Simulation summary

Within r2SCAN+rVV10, the reaction Mg-O-H* + ZnEt2 → Mg-O-ZnEt* + C2H6 (next cycle's ligand exchange; following O-H* + MgCp2 → O-Mg(C5H5)* + CpH and then O-Mg(C5H5)* + H2O → O-Mg(OH)* + CpH; the grafted Mg is bonded to two O and one OH of the surface) on α-cristobalite SiO₂(101) surface with 4.9 single silanol groups/nm² (1.63 nm² surface cell) (remark: the starting surface has a lower form) is found to have a pre-reaction HOMO level of the slab relative to E_vac of -7.20 eV and a slab ε_LUMO referenced to the vacuum level (before reaction) of -1.58 eV.
The etch step (*C)3Si• + CF3I(g) → (*C)3SiI + CF3(g) (the dangling bond taking I from CF3I) on 4H-SiC(0001) with a single hydrogen atom chemisorbed on each first-layer Si atom (0.98 nm² supercell) was studied in r2SCAN+rVV10 (remark: on the hexagonally stacked one of this polytype's two terraces), where its E_HOMO (slab, before reaction, vs. vacuum) equals -5.38 eV, its position of the slab's lowest empty level prior to reaction, with the vacuum level set to zero equals -3.63 eV, its vacuum-aligned highest occupied level of the product slab, free of gaseous products equals -6.25 eV and its slab LUMO energy vs. vacuum after reaction, with any gas-phase product removed equals -3.43 eV.
The reaction AlMe2* → AlMe* + Me* (further dissociation; following AlMe3 → AlMe2* + Me*; the grafted Al is bonded to three N and one Si of the surface) on bare β-Si3N4(0001) (1.50 nm² surface cell) was studied in r2SCAN+rVV10 (remark: a ligand had already left the adsorbed group, unlike in the equation; the starting fragment isn't quite the equation's), where its pre-reaction HOMO level of the slab relative to E_vac equals -5.66 eV, its slab ε_LUMO referenced to the vacuum level (before reaction) equals -3.20 eV and its Δμz per cell at the TS relative to the surface before reaction (z along the outward normal) equals 0.17 e Å.
The etch step (*Ge)2(*GeCl)SiCl + H(g) → (*Ge)2SiHCl + *GeCl• (H• breaking the Si-Ge dimer bond, from the Si side) on Si₀.₅Ge₀.₅(100)-(2×1):Cl (one Cl per dimer atom) (site Si initially bonded to Cl (2.04 Å), Ge (2.38 Å), Ge (2.39 Å) and Ge (2.46 Å), breaking the 2.46 Å bond, 1.22 nm² cell) was studied in r2SCAN+rVV10 (remark: its k-points omit Γ, so the gap may be too wide; one random arrangement of the alloy), where its E_HOMO (slab, before reaction, vs. vacuum) equals -6.30 eV and its position of the slab's lowest empty level prior to reaction, with the vacuum level set to zero equals -4.82 eV.
The etch step (*Si)2SiF2 + Br2(g) → (*Si)SiBrF2 + *SiBr (Br2 breaking the Si-Si back bond; once the site has reacted with 1 F2) on fluorine-terminated silicon (111) with one Si-F bond per top-layer atom (1.15 nm² supercell) was studied in r2SCAN+rVV10 (remark: an adsorbed atom starts beneath the surface; its k-points omit Γ, so the gap may be too wide), where its E_HOMO (slab, before reaction, vs. vacuum) equals -6.98 eV and its position of the slab's lowest empty level prior to reaction, with the vacuum level set to zero equals -5.51 eV.
Within r2SCAN+rVV10, the etch step (*Ge)3Ge(OH) + H2O(g) + H2O(g) → (*Ge)2Ge(OH)2 + *GeH + H2O(g) (H2O breaking the Ge-Ge back bond, with a second H2O as the proton's relay) on Ge(111), with one H on each top Ge atom (1.25 nm² cell) (remark: its k-points omit Γ, so the gap may be too wide) is found to have an E_HOMO (slab, before reaction, vs. vacuum) of -4.75 eV, a position of the slab's lowest empty level prior to reaction, with the vacuum level set to zero of -3.27 eV and a vacuum-aligned highest occupied level of the product slab, free of gaseous products of -4.85 eV.
Within r2SCAN+rVV10, the etch step *ZrCl2 + HCl(g) → *ZrCl2-Cl + H (on 1 O), where Cl is shared with Zr (HCl splitting its H-Cl bond; once the site has reacted with 2 HCl) on pristine (001) facet of monoclinic-phase ZrO₂ (1.07 nm² supercell) (remark: the surface is metastable, as it has a lower form) is found to have an E_HOMO (slab, before reaction, vs. vacuum) of -7.58 eV, a position of the slab's lowest empty level prior to reaction, with the vacuum level set to zero of -3.65 eV and an out-of-plane dipole change per cell with the reaction products still adsorbed (relative to the surface before reaction, positive outwards) of -0.04 e Å.
Within r2SCAN+rVV10, the reaction P2(g) → P2* (adsorption of a growth species) on adsorbate-free AlAs(110) (1.36 nm² surface cell) (remark: its k-points omit Γ, so the gap may be too wide) is found to have a highest occupied level of the slab before adsorption, relative to vacuum of -5.81 eV, a LUMO level of the slab before adsorption (vacuum level = 0) of -3.96 eV, an energy of the highest occupied slab level after adsorption, vacuum-referenced of -5.69 eV and a bottom of the unoccupied states of the slab with the molecule adsorbed, relative to the vacuum level of -4.10 eV.